Calculated properties

Formula; Space group; System; Method; Remark; Result
HgZn2(SH)S2Cl; #11; (001) slab; HSE06, as a correction to r2SCAN+rVV10; about 1.1 eV less on a face of like energy; "ionisation energy by HSE06 at the most stable face 7.37 eV; electron affinity by HSE06 4.74 eV"
TaMo5Te8; P31; -; DFT-r2SCAN; -; formation energy -0.30 eV per atom
CuAl; #51; (111) slab; DFT-r2SCAN; -; work function 4.50 eV
Ca2CuGa3P4; R3m; -; DFT-r2SCAN; -; magnetic moment 0.00 μB per atom